Calculations on an isolated Cl adatom on a 1T-HfS$_{2}$ monolayer with r2SCAN+rVV10 yield a shortest interatomic distance to S at the top of the lowest hopping barrier of 2.45 Å, a z$_{TS}$ − z$_{top}$(clean) for the lowest-barrier hop of 2.03 Å, a Bader charge at the transition state for the most favourable hop of -0.31 e and an adatom spin moment magnitude (Hirshfeld) at the lowest-barrier hopping saddle point of 0.50 μB.
With r2SCAN+rVV10, we obtain for an isolated Si adatom on a 1T-SnS$_{2}$ monolayer (remark: may depend on the cell and k-mesh) a shortest interatomic distance to S at the top of the lowest hopping barrier of 2.26 Å, a z$_{TS}$ − z$_{top}$(clean) for the lowest-barrier hop of 1.41 Å, a Bader charge at the transition state for the most favourable hop of 1.12 e and an adatom spin moment magnitude (Hirshfeld) at the lowest-barrier hopping saddle point of 0.23 μB.
With r2SCAN+rVV10, we obtain for an isolated Mn atom adsorbed on 1L-MoS$_{2}$ at +3% biaxial strain (remark: may depend on the cell and k-mesh; functionals disagree on its spin) a d(ad–S), shortest, most stable site of 2.52 Å, a perpendicular height over the clean surface's highest atom, in the most favorable site of 1.63 Å, a Bader charge at the lowest-energy site of 0.81 e and an adatom local spin magnetic moment, magnitude, by Hirshfeld analysis at the energetically most favourable site of 5.34 μB.
Calculations on an isolated S adatom on a 1T-ZrS$_{2}$ monolayer with r2SCAN+rVV10 yield a d(ad–S), shortest, most stable site of 2.07 Å, a perpendicular height over the clean surface's highest atom, in the most favorable site of 0.66 Å, a Bader charge at the lowest-energy site of -0.52 e and an adatom local spin magnetic moment, magnitude, by Hirshfeld analysis at the energetically most favourable site of 0.00 μB.